HSE06 run on NiCo₂Si₃P₆ (C2, no. 5), biaxially strained by -2.4% in the (010) plane (remark: doubtful) finished: calculated band gap = 0.21 eV
PET-OMAD-S (machine-learned potential) run on ZnNaP (P6̄m2, no. 187) finished: elastic constant C44 = 8.73 GPa, Poisson's ratio (Hill average) = 0.270
SevenNet-0 (machine-learned potential) run on CdBa₂Te₂F₂ (P4̄m2, no. 115) (remark: without LO-TO splitting) finished: top optical phonon = 236 cm-1
r2SCAN run on PtRu₄Hf (F4̄3m, no. 216), using the HfCo₄Pt cell parameters (remark: without LO-TO splitting) finished: top optical phonon = 460 cm-1
HSE06 run on Ba₃Si₅ (P6̄2m, no. 189) finished: elastic constant C33 = 77.43 GPa, elastic constant C44 = 32.16 GPa, Poisson's ratio (Hill average) = 0.194, longitudinal speed of sound in a polycrystal = 4.660 km/s, transverse speed of sound in a polycrystal = 2.872 km/s, elastic Debye temperature = 309.4 K
TASK run on ZnHgPb₄Te₆ (P3m1, no. 156) finished: calculated smallest direct gap = 1.259 eV
HSEsol run on Zn₂BeTe₃ (P3m1, no. 156), pressure: 1 GPa finished: lowest optical phonon at the zone centre (negative if imaginary) = 40.67 cm⁻¹
HSE06 run on Pb₃GeS₄ (R3̄m, no. 166) finished: density = 6.891 g/cm³, mean distance to the nearest neighbour = 2.894 Å, lattice constant a = 4.114 Å, lattice constant c = 40.57 Å, mean distance from the Ge site to its 6 nearest neighbours = 2.781 Å